Relaxed structures from a DFT study of Ti on Ge's site at the perfect screw dislocation in Ge (Fd-3m)

They can include metastable forms and reference structures, such as a clean host or a free molecule. Learned potentials proposed many of the starting structures, and made any amorphous part.

The defect in the dipole's cell (Ge575Ti, charge -1, net moment 1 μB), relaxed in r2SCAN:
576
Lattice="21.2816 -19.7002 2.0054 20.7081 19.7002 -2.014 0 0 16.0607" pbc="T T T"
Ge 30.176 10.252 -1.009
Ge 27.846 9.465 -0.776
Ge 13.867 6.906 -0.659
Ge 13.869 9.366 -0.726
Ge 25.532 6.185 -0.569
Ge 16.186 10.211 -0.583
Ge 23.179 10.284 -0.569
Ge 25.487 13.588 -0.61
Ge 18.559 6.139 -0.488
Ge 20.875 6.982 -0.48
Ge 20.86 9.442 -0.524
Ge 16.179 12.673 -0.547
Ge 23.166 12.746 -0.515
Ge 18.495 13.511 -0.47
Ge 18.595 3.681 -0.342
Ge 18.464 15.971 -0.332
Ge 20.771 16.824 -0.31
Ge 20.696 19.28 -0.052
Ge 33.567 0.328 -0.019
Ge 16.456 0.38 -0.031
Ge 40.78 0.406 0.009
Ge 14.196 -0.473 0.052
Ge 28.353 -0.264 0.104
Ge 5.83 0.471 0.088
Ge 25.808 -3.627 0.419
Ge 14.119 -2.936 0.374
Ge 5.711 2.92 0.375
Ge 36.038 3.635 0.411
Ti 30.796 0.712 0.543
Ge 33.698 2.798 0.52
Ge 28.126 -2.736 0.59
Ge 8.046 3.669 0.631
Ge 11.828 -6.294 0.746
Ge 11.839 -3.874 0.669
Ge 8.046 6.149 0.733
Ge 30.456 -6.958 0.875
Ge 31.357 6.954 0.855
Ge 31.357 9.418 0.944
Ge 10.359 9.423 1.009
Ge 9.474 -6.987 1.081
Ge 10.361 6.954 1.091
Ge 32.76 -6.113 1.212
Ge 29.033 3.71 1.181
Ge 29.026 6.169 1.169
Ge 12.692 10.209 1.227
Ge 32.736 -3.612 1.307
Ge 26.68 10.285 1.276
Ge 26.675 12.755 1.344
Ge 7.062 -2.776 1.439
Ge 12.756 2.798 1.406
Ge 15.055 6.105 1.395
Ge 24.367 7.006 1.45
Ge 17.362 9.404 1.44
Ge 24.353 9.466 1.419
Ge 15.002 13.499 1.444
Ge 15.076 3.644 1.55
Ge 22.049 6.166 1.534
Ge 17.374 6.944 1.491
Ge 19.68 10.244 1.483
Ge 19.665 12.703 1.529
Ge 21.98 13.547 1.517
Ge 4.747 -3.643 1.563
Ge 35.083 -2.901 1.586
Ge 26.728 2.881 1.569
Ge 10.756 -0.566 1.677
Ge 19.771 2.858 1.702
Ge 22.079 3.706 1.673
Ge 21.943 16.004 1.664
Ge 34.933 -0.447 1.909
Ge 26.758 0.411 1.876
Ge 17.554 -0.451 2.037
Ge 24.462 -0.398 1.979
Ge 2.275 0.438 1.99
Ge 12.975 0.37 1.966
Ge 19.858 0.404 1.982
Ge 37.27 0.388 2.005
Ge 6.97 -0.342 2.117
Ge 20.026 -16.838 2.277
Ge 22.335 -15.985 2.298
Ge 22.254 -3.695 2.305
Ge 17.602 -2.909 2.279
Ge 24.561 -2.844 2.348
Ge 22.317 -13.526 2.434
Ge 19.962 -6.997 2.439
Ge 15.293 -3.753 2.384
Ge 37.24 2.837 2.358
Ge 4.538 3.739 2.388
Ge 17.651 -12.761 2.478
Ge 24.632 -12.684 2.511
Ge 17.649 -10.299 2.528
Ge 24.635 -10.223 2.545
Ge 19.967 -9.457 2.485
Ge 15.303 -6.211 2.523
Ge 22.277 -6.152 2.451
Ge 15.328 -13.596 2.569
Ge 26.962 -6.916 2.624
Ge 10.626 -2.892 2.615
Ge 12.984 -9.499 2.732
Ge 26.952 -9.376 2.688
Ge 12.989 -7.048 2.74
Ge 29.322 -3.644 2.704
Ge 32.503 3.632 2.666
Ge 29.298 -6.116 2.828
Ge 9.2 3.005 2.765
Ge 32.529 6.103 2.799
Ge 30.175 10.258 3.007
Ge 30.053 0.448 3.079
Ge 9.1 0.595 3.05
Ge 33.968 -7.03 3.217
Ge 8.299 -6.131 3.161
Ge 30.166 2.903 3.191
Ge 11.55 6.113 3.169
Ge 27.865 6.975 3.236
Ge 27.852 9.447 3.247
Ge 8.314 -3.656 3.283
Ge 11.554 3.642 3.315
Ge 13.864 9.399 3.286
Ge 31.62 -2.854 3.389
Ge 25.536 6.182 3.448
Ge 13.875 6.933 3.357
Ge 16.188 10.219 3.43
Ge 23.174 10.276 3.442
Ge 25.481 13.576 3.392
Ge 18.551 6.131 3.524
Ge 20.868 6.975 3.53
Ge 20.855 9.436 3.488
Ge 16.175 12.68 3.462
Ge 23.162 12.737 3.496
Ge 18.492 13.519 3.544
Ge 36.262 -3.739 3.588
Ge 3.54 -2.838 3.632
Ge 16.27 2.818 3.618
Ge 25.559 3.722 3.571
Ge 38.575 -2.905 3.698
Ge 23.251 2.888 3.701
Ge 18.583 3.671 3.668
Ge 18.463 15.979 3.685
Ge 20.769 16.827 3.709
Ge 38.514 -0.447 3.95
Ge 3.371 -0.394 3.986
Ge 21.035 -0.42 4.013
Ge 27.923 -0.363 3.959
Ge 16.318 0.372 3.989
Ge 23.328 0.432 3.969
Ge 40.819 0.405 3.997
Ge 20.686 19.281 3.993
Ge 13.997 -0.489 4.1
Ge 33.938 0.371 4.067
Ge 5.631 0.457 4.067
Ge 23.513 -16.808 4.277
Ge 18.85 -16.024 4.32
Ge 18.772 -3.729 4.303
Ge 21.08 -2.876 4.278
Ge 18.793 -6.188 4.44
Ge 25.745 -3.651 4.43
Ge 14.116 -2.937 4.388
Ge 5.709 2.92 4.391
Ge 36.054 3.649 4.432
Ge 18.83 -13.564 4.462
Ge 25.805 -13.504 4.521
Ge 21.147 -12.72 4.452
Ge 21.14 -10.26 4.495
Ge 23.459 -9.419 4.538
Ge 16.477 -7.028 4.518
Ge 23.453 -6.958 4.486
Ge 31.735 -0.559 4.466
Ge 14.153 -12.791 4.626
Ge 16.476 -9.489 4.551
Ge 25.771 -6.115 4.585
Ge 11.781 -3.688 4.644
Ge 28.058 -2.798 4.56
Ge 33.735 2.804 4.569
Ge 28.127 -12.689 4.696
Ge 14.16 -10.334 4.691
Ge 28.129 -10.231 4.71
Ge 11.781 -6.168 4.747
Ge 7.989 3.856 4.686
Ge 8 6.276 4.764
Ge 30.468 -6.991 4.896
Ge 31.35 6.948 4.876
Ge 30.459 -9.451 4.968
Ge 10.365 9.421 5.028
Ge 31.354 9.415 4.956
Ge 9.466 -6.974 5.106
Ge 10.356 6.962 5.1
Ge 32.823 -6.303 5.229
Ge 29.034 6.142 5.222
Ge 32.835 -3.884 5.302
Ge 29.037 3.666 5.308
Ge 12.699 10.193 5.277
Ge 26.666 10.299 5.278
Ge 7.069 -2.817 5.421
Ge 15.052 6.092 5.408
Ge 24.348 9.465 5.432
Ge 26.659 12.759 5.356
Ge 12.767 2.76 5.453
Ge 22.042 6.168 5.546
Ge 17.373 6.938 5.508
Ge 24.359 7.004 5.461
Ge 17.361 9.402 5.455
Ge 19.681 10.243 5.497
Ge 19.667 12.706 5.542
Ge 15.015 13.482 5.473
Ge 21.985 13.55 5.531
Ge 4.75 -3.663 5.565
Ge 35.106 -2.936 5.614
Ge 26.709 2.91 5.602
Ge 15.085 3.623 5.569
Ge 9.067 0.548 5.693
Ge 19.762 2.858 5.712
Ge 22.07 3.708 5.683
Ge 21.95 16.011 5.679
Ge 26.784 0.461 5.942
Ge 17.551 -0.454 6
Ge 35.178 -0.473 5.964
Ge 6.848 -0.389 5.984
Ge 24.484 -0.392 6.023
Ge 19.839 0.402 5.965
Ge 37.434 0.378 6.029
Ge 12.861 0.326 6.13
Ge 2.279 0.436 6.058
Ge 20.037 -16.841 6.286
Ge 22.345 -15.995 6.309
Ge 22.247 -3.691 6.327
Ge 17.593 -2.909 6.284
Ge 22.324 -13.535 6.447
Ge 15.287 -3.758 6.402
Ge 24.556 -2.841 6.378
Ge 37.27 2.824 6.363
Ge 4.537 3.738 6.401
Ge 17.654 -12.753 6.495
Ge 24.639 -12.694 6.526
Ge 17.649 -10.294 6.545
Ge 19.967 -9.453 6.502
Ge 19.96 -6.994 6.46
Ge 15.302 -6.216 6.529
Ge 22.275 -6.15 6.469
Ge 15.335 -13.591 6.596
Ge 24.631 -10.236 6.56
Ge 26.948 -6.958 6.631
Ge 9.199 2.871 6.633
Ge 12.976 -9.495 6.717
Ge 26.957 -9.423 6.695
Ge 12.979 -7.035 6.703
Ge 29.266 -3.679 6.687
Ge 32.504 3.633 6.7
Ge 29.274 -6.147 6.828
Ge 10.628 -3.02 6.778
Ge 32.521 6.11 6.822
Ge 31.748 -0.65 7.039
Ge 30.172 10.255 7.019
Ge 10.728 -0.611 7.063
Ge 8.278 -6.128 7.183
Ge 31.624 -3.063 7.237
Ge 11.53 6.104 7.179
Ge 27.836 7.03 7.231
Ge 27.837 9.48 7.246
Ge 33.985 -7.057 7.29
Ge 8.275 -3.658 7.33
Ge 30.187 2.869 7.334
Ge 11.512 3.631 7.3
Ge 13.874 9.354 7.306
Ge 13.87 6.897 7.372
Ge 25.486 13.588 7.414
Ge 18.56 6.138 7.541
Ge 25.525 6.195 7.464
Ge 20.876 6.981 7.549
Ge 20.859 9.442 7.506
Ge 16.188 10.206 7.45
Ge 23.179 10.283 7.458
Ge 16.182 12.668 7.488
Ge 23.165 12.746 7.514
Ge 36.281 -3.76 7.609
Ge 3.556 -2.84 7.639
Ge 16.289 2.827 7.646
Ge 25.54 3.738 7.604
Ge 18.496 13.51 7.564
Ge 38.582 -2.91 7.726
Ge 23.232 2.892 7.715
Ge 18.596 3.68 7.689
Ge 18.464 15.969 7.708
Ge 20.77 16.823 7.727
Ge 33.862 0.316 7.935
Ge 38.533 -0.457 8.018
Ge 3.5 -0.393 8.016
Ge 20.977 -0.42 8.021
Ge 27.831 -0.397 8.046
Ge 16.464 0.381 8.001
Ge 23.27 0.435 7.974
Ge 40.81 0.405 8.042
Ge 20.685 19.277 8.001
Ge 14.201 -0.472 8.082
Ge 5.823 0.469 8.121
Ge 23.51 -16.806 8.303
Ge 18.866 -16.02 8.331
Ge 18.759 -3.725 8.317
Ge 21.065 -2.875 8.295
Ge 30.043 0.552 8.291
Ge 25.744 -3.668 8.445
Ge 14.121 -2.935 8.405
Ge 5.707 2.918 8.407
Ge 36.07 3.627 8.431
Ge 18.838 -13.562 8.473
Ge 25.807 -13.505 8.546
Ge 21.151 -12.72 8.463
Ge 21.142 -10.262 8.507
Ge 16.467 -7.028 8.535
Ge 23.45 -6.963 8.501
Ge 18.782 -6.185 8.455
Ge 14.145 -12.773 8.643
Ge 16.472 -9.487 8.568
Ge 23.459 -9.422 8.551
Ge 25.769 -6.13 8.595
Ge 28.061 -2.827 8.59
Ge 33.756 2.762 8.551
Ge 14.145 -10.305 8.704
Ge 11.84 -3.873 8.698
Ge 8.043 3.666 8.662
Ge 28.121 -12.671 8.763
Ge 28.124 -10.219 8.757
Ge 11.828 -6.292 8.776
Ge 8.043 6.144 8.765
Ge 30.461 -6.986 8.905
Ge 31.351 6.975 8.897
Ge 30.462 -9.45 8.984
Ge 10.358 9.411 9.043
Ge 31.359 9.436 8.974
Ge 9.473 -6.984 9.11
Ge 10.359 6.945 9.123
Ge 32.79 -6.219 9.249
Ge 28.998 6.278 9.222
Ge 32.798 -3.759 9.326
Ge 28.992 3.856 9.285
Ge 12.697 10.178 9.27
Ge 26.676 10.299 9.303
Ge 12.757 2.798 9.437
Ge 15.055 6.106 9.431
Ge 26.672 12.764 9.371
Ge 7.06 -2.775 9.468
Ge 17.376 6.942 9.523
Ge 24.363 7.011 9.485
Ge 17.363 9.401 9.474
Ge 24.352 9.471 9.45
Ge 19.681 10.243 9.515
Ge 15.004 13.483 9.486
Ge 21.98 13.546 9.549
Ge 4.744 -3.643 9.591
Ge 35.107 -2.943 9.622
Ge 26.714 2.92 9.613
Ge 15.077 3.644 9.583
Ge 22.047 6.168 9.568
Ge 19.666 12.702 9.563
Ge 10.757 -0.565 9.705
Ge 19.771 2.859 9.736
Ge 22.078 3.707 9.712
Ge 21.943 16.003 9.699
Ge 35.012 -0.491 9.943
Ge 24.382 -0.393 10.037
Ge 2.267 0.435 10.034
Ge 12.977 0.371 9.996
Ge 19.859 0.406 10.032
Ge 37.315 0.374 10.033
Ge 26.64 0.457 9.97
Ge 17.555 -0.449 10.077
Ge 6.967 -0.341 10.148
Ge 20.038 -16.839 10.305
Ge 22.342 -15.985 10.328
Ge 22.241 -3.696 10.339
Ge 17.604 -2.907 10.314
Ge 15.294 -3.751 10.416
Ge 24.545 -2.842 10.385
Ge 37.261 2.827 10.383
Ge 4.535 3.737 10.421
Ge 22.319 -13.527 10.464
Ge 17.655 -12.762 10.506
Ge 24.633 -12.688 10.541
Ge 19.966 -9.458 10.515
Ge 19.957 -6.998 10.471
Ge 22.271 -6.154 10.482
Ge 15.335 -13.604 10.597
Ge 17.649 -10.3 10.558
Ge 24.631 -10.227 10.576
Ge 15.305 -6.208 10.554
Ge 10.626 -2.889 10.644
Ge 26.947 -9.387 10.717
Ge 26.95 -6.93 10.652
Ge 29.29 -3.669 10.719
Ge 32.555 3.653 10.672
Ge 12.986 -9.492 10.763
Ge 12.991 -7.041 10.77
Ge 29.285 -6.139 10.843
Ge 9.199 3.005 10.796
Ge 32.548 6.122 10.824
Ge 30.073 0.612 10.878
Ge 30.177 10.276 11.038
Ge 9.1 0.595 11.079
Ge 8.298 -6.125 11.189
Ge 30.207 3.019 11.204
Ge 11.55 6.112 11.204
Ge 33.981 -7.073 11.268
Ge 8.314 -3.651 11.311
Ge 31.625 -2.972 11.31
Ge 11.553 3.641 11.347
Ge 27.847 7.038 11.288
Ge 13.864 9.396 11.334
Ge 27.844 9.492 11.285
Ge 13.875 6.93 11.397
Ge 25.484 13.575 11.425
Ge 25.534 6.196 11.488
Ge 20.856 9.435 11.52
Ge 16.189 10.214 11.466
Ge 23.175 10.278 11.475
Ge 16.176 12.674 11.503
Ge 23.164 12.738 11.528
Ge 36.26 -3.755 11.637
Ge 25.562 3.736 11.629
Ge 18.551 6.131 11.557
Ge 20.868 6.976 11.564
Ge 18.491 13.517 11.58
Ge 38.567 -2.909 11.74
Ge 3.54 -2.84 11.665
Ge 16.27 2.819 11.651
Ge 23.256 2.892 11.741
Ge 18.583 3.671 11.702
Ge 18.457 15.978 11.724
Ge 20.765 16.826 11.744
Ge 27.984 -0.309 11.93
Ge 38.468 -0.455 12.026
Ge 3.371 -0.395 12.023
Ge 16.317 0.373 12.026
Ge 20.677 19.28 12.033
Ge 31.753 -0.633 12.089
Ge 13.996 -0.487 12.133
Ge 21.046 -0.412 12.071
Ge 23.343 0.441 12.059
Ge 33.955 0.38 12.052
Ge 40.785 0.398 12.054
Ge 5.631 0.458 12.101
Ge 23.51 -16.81 12.313
Ge 18.863 -16.025 12.347
Ge 18.779 -3.724 12.338
Ge 21.088 -2.869 12.32
Ge 14.117 -2.934 12.42
Ge 5.708 2.921 12.424
Ge 36.073 3.651 12.448
Ge 18.835 -13.564 12.491
Ge 21.15 -12.718 12.482
Ge 21.144 -10.256 12.525
Ge 16.483 -7.022 12.549
Ge 23.458 -6.95 12.516
Ge 18.798 -6.182 12.473
Ge 25.754 -3.632 12.457
Ge 25.802 -13.506 12.553
Ge 16.484 -9.482 12.582
Ge 23.462 -9.414 12.568
Ge 25.776 -6.103 12.612
Ge 28.068 -2.764 12.574
Ge 33.757 2.823 12.586
Ge 14.168 -12.778 12.651
Ge 28.124 -12.692 12.727
Ge 14.169 -10.323 12.72
Ge 28.124 -10.235 12.742
Ge 11.782 -3.682 12.674
Ge 7.989 3.858 12.718
Ge 11.783 -6.16 12.777
Ge 8 6.278 12.796
Ge 30.453 -6.995 12.923
Ge 31.37 6.976 12.901
Ge 30.453 -9.455 12.996
Ge 31.362 9.436 12.98
Ge 9.468 -6.96 13.135
Ge 10.355 6.968 13.132
Ge 10.361 9.429 13.06
Ge 29.049 6.19 13.236
Ge 32.806 -6.31 13.251
Ge 32.802 -3.891 13.31
Ge 29.056 3.734 13.314
Ge 12.688 10.219 13.314
Ge 26.666 10.306 13.326
Ge 15.053 6.09 13.444
Ge 26.66 12.764 13.396
Ge 7.072 -2.816 13.451
Ge 12.767 2.76 13.485
Ge 17.373 6.937 13.54
Ge 24.357 7.009 13.499
Ge 17.363 9.4 13.488
Ge 24.348 9.469 13.466
Ge 19.683 10.243 13.528
Ge 15.005 13.491 13.504
Ge 4.753 -3.664 13.596
Ge 35.064 -2.941 13.646
Ge 26.751 2.905 13.633
Ge 15.084 3.623 13.602
Ge 22.042 6.169 13.58
Ge 19.67 12.704 13.573
Ge 21.987 13.55 13.562
Ge 9.07 0.549 13.722
Ge 19.765 2.86 13.745
Ge 22.072 3.711 13.72
Ge 21.954 16.01 13.708
Ge 17.552 -0.453 14.036
Ge 6.852 -0.389 14.013
Ge 19.838 0.405 14.009
Ge 34.995 -0.483 14.061
Ge 24.628 -0.357 14.072
Ge 2.274 0.435 14.093
Ge 37.303 0.362 14.099
Ge 26.998 0.474 14.065
Ge 12.857 0.326 14.162
Ge 20.027 -16.845 14.325
Ge 22.337 -15.998 14.344
Ge 17.597 -2.906 14.317
Ge 15.291 -3.754 14.433
Ge 22.279 -3.672 14.361
Ge 24.596 -2.811 14.42
Ge 37.238 2.82 14.407
Ge 4.535 3.74 14.433
Ge 22.32 -13.537 14.479
Ge 17.661 -12.748 14.522
Ge 19.975 -9.445 14.533
Ge 19.973 -6.984 14.491
Ge 22.291 -6.135 14.501
Ge 15.345 -13.586 14.62
Ge 24.635 -12.695 14.558
Ge 17.658 -10.287 14.575
Ge 24.629 -10.236 14.591
Ge 15.307 -6.21 14.56
Ge 31.293 -0.611 14.556
Ge 12.985 -9.483 14.746
Ge 26.953 -9.422 14.726
Ge 12.985 -7.025 14.732
Ge 26.943 -6.957 14.66
Ge 29.232 -3.676 14.72
Ge 9.201 2.873 14.662
Ge 32.519 3.698 14.678
Ge 10.628 -3.019 14.809
Ge 32.563 6.153 14.836
Ge 29.261 -6.142 14.853
Ge 10.727 -0.61 15.095
Ge 8.279 -6.126 15.216
Ge 31.572 -2.976 15.187
Ge 30.253 2.752 15.173
Ge 11.529 6.108 15.209
Ge 33.963 -7.019 15.332
Ge 11.513 3.634 15.33
Ge 27.85 7.009 15.272
Ge 8.276 -3.657 15.361
Ge 36.255 -3.75 15.643
Ge 25.558 3.728 15.629
Ge 3.56 -2.841 15.669
Ge 16.289 2.825 15.676
Ge 23.248 2.891 15.743
Ge 38.562 -2.905 15.758
Ge 3.51 -0.393 16.042
Ge 21.014 -0.415 16.045
Ge 23.323 0.434 15.993
Ge 38.488 -0.451 16.052
Ge 23.508 -16.806 16.336
Ge 18.772 -3.716 16.346
Ge 21.08 -2.868 16.324
Ge 18.844 -16.028 16.367
Ge 18.83 -13.566 16.505
Ge 21.147 -12.72 16.494
Ge 21.146 -10.258 16.538
Ge 23.47 -6.946 16.533
Ge 18.793 -6.175 16.485
Ge 25.808 -13.502 16.577
Ge 16.486 -9.471 16.597
Ge 23.465 -9.41 16.582
Ge 16.478 -7.015 16.565
Ge 25.793 -6.098 16.627
Ge 14.171 -12.74 16.666
Ge 14.163 -10.281 16.732
Ge 28.122 -12.664 16.794
Ge 28.126 -10.209 16.788
Ge 30.462 -9.429 17.014
